pair of bare Mo(110) and, as its reference, amorphous SiO2 with 4.1 OH/nm², initial uptake of tricarbonyl(trimethylenemethane)ruthenium after the inhibitor acetic acid (100 Pa; a full layer wherever it stays), gas-phase precursor at a pressure of 10 Pa by transition-state theory on r²SCAN+rVV10 (no better than guessing on published processes) (remark: this method missed its lab check on sticking probabilities; first steps on ideal surfaces, not a film's selectivity; one patch of a glass that a learned potential made; the reference surface relaxed to a lower form; the slab has a lower form; this approach missed its lab check on selectivity; uptake on SiO2 may be too high) => decadic logarithm of the uptake rate ratio r(Mo(110))/r(SiO2) at 150 °C 16.0